| compound | theory | remark | result |
|---|---|---|---|
| reaction Mo((CH3)3CN)(N(CH3)2)2* → Mo(N(CH3)2)2* + (CH3)3CN* on Mo(110) | rev-vdW-DF2 | the saddle has no imaginary mode on a rigid slab | d(Mo–N) at the transition state for the bond being cleaved 3.23 angstrom; net Bader charge of the adsorbate at the transition state -1.37 e; zero-point energy correction to the forward activation energy -0.04 eV |
| dissociation of Mo((CH3)3CN)(NH3)* into Mo(NH3)* and (CH3)3CN* on Mo/N-terminated β-Mo2N(001) | rev-vdW-DF2 | the program warned about an electronic state; the barrier may be too low, as DFT didn't follow the whole path | d(Mo–N) at the transition state for the bond being cleaved 2.81 angstrom; ν‡ (magnitude of the imaginary frequency, fixed slab) 74 cm-1; net Bader charge of the adsorbate at the transition state -0.32 e; zero-point energy correction to the forward activation energy -0.02 eV |